| crystal | space group | case | functional | remark | result |
|---|---|---|---|---|---|
| cubic yttria | Ia-3 | Hf on the Y site next to Ge on the Y site, charge -2, on the Y site with 6 O at 2.28 Å and the Y site with 6 O at 2.25 to 2.33 Å, atom: Hf with 6 O at 1.97 to 2.22 Å, part of the defect | HSE06 ΔSCF on r²SCAN geometries | such values missed their lab check, which had only other elements; the frozen core may make Hf's shifts 10 to 20% too large | Hf 4f XPS chemical shift vs. Hf on the Y site (q = +1) -1.28 eV |
| amorphous HfO2 on amorphous Al2O3 | - | Hf atom (bonded to 6 O at 2.02 to 2.41 Å; 2.2 Å from the defect's centre; 3.6 Å into the amorphous HfO2 from the interface) at an O vacancy (charge 0; 5.1 Å into the amorphous HfO2 from the interface) in a stack | HSE06 ΔSCF | atoms' shifts narrowly missed their lab check; one small model of the interface; the frozen core made Hf's shifts 21% too large in test molecules | defect-induced shift in the Hf 4f binding energy of the same atom -0.47 eV |
| monoclinic HfO2(001) film on an amorphous SiO2 substrate | - | Hf atom (bonded to 6 O at 2.07 to 2.37 Å; 2.0 Å from the defect's centre; 4.2 Å into the monoclinic HfO2 from the interface) at an O vacancy (charge -2; 5.9 Å into the monoclinic HfO2 from the interface) in a stack | HSE06 ΔSCF | atoms' shifts narrowly missed their lab check; one small model of the interface; the frozen core made Hf's shifts 21% too large in test molecules | Hf 4f binding energy shift with respect to the average peak position within the monoclinic HfO2 without the defect -2.35 eV |
| ordered Hf0.5Zr0.5O2 | Pc | La on the Hf site next to C on the O site, polar orthorhombic phase, Hf and Zr in alternate (001) planes, charge -1, on the O site with 2 Hf at 2.12 to 2.24 Å and 2 Zr at 2.15 to 2.26 Å, atom: Hf with 6 O at 2.02 to 2.26 Å and 1 C at 2.13 Å, 2.1 Å from the defect | PBEsol ΔSCF on r²SCAN geometries | such values missed their lab check, which had only other elements; the frozen core may make Hf's shifts 10 to 20% too large | ΔBE(Hf 4f) vs. defect-free bulk -0.89 eV |
| amorphous HfO2/monolayer MoS2 stack | - | Hf atom (bonded to 7 O at 2.06 to 2.27 Å; 3.0 Å from the defect's centre; 2.9 Å into the amorphous HfO2 from the interface) at interstitial H (charge +1; 5.4 Å into the amorphous HfO2 from the interface) in a stack | r²SCAN ΔSCF on HSE06+D3(BJ) geometries | atoms' shifts narrowly missed their lab check; one small model of the interface; the frozen core made Hf's shifts 21% too large in test molecules | Hf 4f binding energy shift relative to the average inside the defect-free amorphous HfO2 0.11 eV |
| GaN(0001) with an overlayer of HfO2 | - | Hf atom (bonded to 4 O at 2.04 to 2.15 Å and 2 N at 2.37 to 2.41 Å; 3.1 Å from the defect's centre; 0.9 Å into the amorphous HfO2 from the interface at the N face (000-1) of GaN) at an N dangling bond (backed by three Ga) (charge 0; spin moment 1 μB; 1.2 Å into the GaN from the interface at the N face (000-1) of GaN) in a stack | PBEsol ΔSCF on HSE06 geometries | atoms' shifts narrowly missed their lab check; one small model of the interface; the mean of any spin-split line; the frozen core made Hf's shifts 21% too large in test molecules | Hf 4f binding energy shift relative to the average inside the defect-free amorphous HfO2 0.08 eV |
| orthorhombic Hf0.5Zr0.5O2(100)/amorphous SiO2 stack | - | Hf atom (bonded to 1 H at 2.02 Å and 7 O at 2.07 to 2.29 Å; bonded to the added H; 3.7 Å into the orthorhombic Hf0.5Zr0.5O2 from the interface) at interstitial H (charge -1; 4.2 Å into the orthorhombic Hf0.5Zr0.5O2 from the interface) in a stack | PBEsol ΔSCF on HSE06 geometries | atoms' shifts narrowly missed their lab check; one small model of the interface; the alloy is an ordered stand-in; the frozen core made Hf's shifts 21% too large in test molecules | Hf 4f core-level binding energy shift, referenced to the mean line inside orthorhombic Hf0.5Zr0.5O2 without the defect -0.29 eV; Hf 4f shift, initial-state part, relative to the mean line inside the defect-free orthorhombic Hf0.5Zr0.5O2 -0.20 eV; final-state contribution to the Hf 4f core-level shift relative to the average line inside defect-free orthorhombic Hf0.5Zr0.5O2 -0.09 eV |
| HfO2/SiO2/(001) Si heterostructure | - | Hf atom (bonded to 6 O at 1.92 to 2.24 Å; 2.4 Å from the defect's centre; 2.3 Å into the amorphous HfO2 from the SiO2/HfO2 interface nearest the channel's upper face) at an O vacancy (charge +2; 1.1 Å into the amorphous HfO2 from the SiO2/HfO2 interface nearest the channel's upper face) in a stack | r²SCAN ΔSCF on HSE06 geometries | atoms' shifts narrowly missed their lab check; one small model of the interface; includes a wider rearrangement of the stack; without the defect, a final state kept from drawing electrons into an empty level; a final state kept from drawing electrons into an empty level; the frozen core made Hf's shifts 21% too large in test molecules | defect-induced shift in the Hf 4f binding energy of the same atom 0.44 eV |
| alpha-aluminum oxide | R-3c | Mg on the Al site next to Hf on the Al site, charge 0, atom: Hf with 6 O at 1.95 to 2.15 Å, part of the defect | HSE06 ΔSCF on r²SCAN geometries | such values missed their lab check, which had only other elements; the frozen core may make Hf's shifts 10 to 20% too large | Hf 4f XPS chemical shift vs. Hf on the Al site (q = +1) -0.52 eV |
| amorphous HfO2/monolayer WS2 stack | - | Hf atom (bonded to 5 O at 1.91 to 2.18 Å and 1 Cl at 2.74 Å; bonded to the added Cl; 2.3 Å into the amorphous HfO2 from the interface) at an O dangling bond (backed by two Hf) with Cl in place of the O (charge 0; 1.0 Å into the amorphous HfO2 from the interface) in a stack | r²SCAN ΔSCF on HSE06+D3(BJ) geometries | atoms' shifts narrowly missed their lab check; one small model of the interface; the frozen core made Hf's shifts 21% too large in test molecules | Hf 4f binding energy shift relative to the average inside the defect-free amorphous HfO2 -0.18 eV |
| TiN(111)/orthorhombic Hf0.5Zr0.5O2/TiN(111) stack with 5.6 additional O atoms per nm² | - | Hf atom (bonded to 6 O at 2.05 to 2.43 Å and 1 N at 2.09 Å; bonded to the added N; 2.8 Å into the orthorhombic Hf0.5Zr0.5O2 from the electrode's outer plane that the polarization points towards) at N on O's site (1.5 Å outside the electrode's outer plane that the polarization points towards) in a stack | r²SCAN ΔSCF | atoms' shifts narrowly missed their lab check; one small model of the interface; the oxide has a head-to-head domain wall; without the defect, a final state screened by an electron from the metal, up to 1 eV under the poorly screened one; a final state screened by an electron from the metal, up to 1 eV under the poorly screened one; the frozen core made Hf's shifts 21% too large in test molecules | defect-induced shift in the Hf 4f binding energy of the same atom -0.44 eV |
| m-hafnia | - | interstitial O next to Nb on the Hf site, charge -1, atom: Hf with 8 O at 2.04 to 2.36 Å, 2.2 Å from the defect | PBEsol ΔSCF on r²SCAN geometries | such values missed their lab check, which had only other elements; the frozen core may make Hf's shifts 10 to 20% too large | ΔBE(Hf 4f) vs. defect-free bulk -0.27 eV |
| monoclinic zirconium dioxide | - | Hf on the Zr site next to Ga on the Zr site, charge -1, atom: Hf with 7 O at 2.04 to 2.25 Å, part of the defect | PBEsol ΔSCF on r²SCAN geometries | such values missed their lab check, which had only other elements; the frozen core may make Hf's shifts 10 to 20% too large | Hf 4f XPS chemical shift vs. Hf on the Zr site (q = 0) -0.25 eV |
| monoclinic gallium(III) oxide | - | Zn on the Ga site next to Hf on the Ga site, charge 0, on the Ga site with 6 O at 1.94 to 2.07 Å, atom: Hf with 6 O at 1.97 to 2.19 Å, part of the defect | r²SCAN ΔSCF | such values missed their lab check, which had only other elements; the frozen core may make Hf's shifts 10 to 20% too large | Hf 4f XPS chemical shift vs. Hf on the Ga site (q = +1) -0.56 eV; initial-state term of ΔEB(Hf 4f) (reference: Hf on the Ga site, defect charge +1) -0.56 eV; final-state contribution to the Hf 4f core-level shift relative to Hf on the Ga site in charge state +1 0.00 eV |
| bilayer of a-HfO2 on top of a-In2O3 | - | Hf atom (bonded to 6 O at 1.94 to 2.22 Å; 2.4 Å from the defect's centre; 0.7 Å into the amorphous HfO2 from the interface) at an O vacancy (charge +2; 1.3 Å into the amorphous In2O3 from the interface) in a stack | HSE06 ΔSCF | atoms' shifts narrowly missed their lab check; one small model of the interface; includes a wider rearrangement of the stack; the frozen core made Hf's shifts 21% too large in test molecules | Hf 4f binding energy shift relative to the average inside the defect-free amorphous HfO2 -0.22 eV |
| amorphous HfO2/monolayer WSe2 stack | - | Hf atom (bonded to 6 O at 1.99 to 2.21 Å and 1 Cl at 2.64 Å; bonded to the added Cl; 2.3 Å into the amorphous HfO2 from the interface) at an O dangling bond (backed by two Hf) with Cl in place of the O (charge 0; 0.9 Å into the amorphous HfO2 from the interface) in a stack | HSE06 ΔSCF on HSE06+D3(BJ) geometries | atoms' shifts narrowly missed their lab check; one small model of the interface; the frozen core made Hf's shifts 21% too large in test molecules | Hf 4f binding energy shift relative to the average inside the defect-free amorphous HfO2 -0.10 eV |